First-principles data

With ωB97X-D3(BJ), we obtain for gaseous Mg(NH2)(OtBu)⁺ (doublet, rearranged, cation of: amido(tert-butoxo)magnesium) a Mg-N distance of 2.101 Å and a Mg-O distance of 1.795 Å.

Calculations on gaseous Mg(NMe2)(OH)⁺ (doublet, cation of: (dimethylamido)(hydroxo)magnesium) with ωB97X-D3(BJ) (remark: a structure keeps a stray imaginary mode) yield a Mg-N distance of 2.046 Å, a Mg-O distance of 1.725 Å and a N-Mg-O angle of 179 degrees.